First-principles data

body-centered cubic Au / PBE / mean Fermi velocity: 13.64 10⁵ m/s / elastic constant C11: 136.2 GPa / elastic constant C12: 146.4 GPa / elastic constant C44: 60.11 GPa
hcp Mg (P63/mmc, #194), -3.6% biaxial strain parallel to (11-20) / rSCAN (remark: doubtful) / mean Fermi velocity: 9.942 10⁵ m/s / energy relative to the unstrained cell: 13.57 meV/atom
AgGaSe2 (P3m1, #156), lattice fixed to that of AgInSe2 / PBEsol (remark: doubtful) / mean Fermi velocity: 2.401 10⁵ m/s
Ni3Fe (Fm-3m, #225) / r2SCAN / mean Fermi velocity: 2.509 10⁵ m/s / largest spin moment on one atom: 3.133 μB; vs experiment: Fe0.25Ni0.75 (Pm-3m): ordered moment 3.1 μB (single crystal, for Fe, 300 K, atomically ordered, neutron scattering)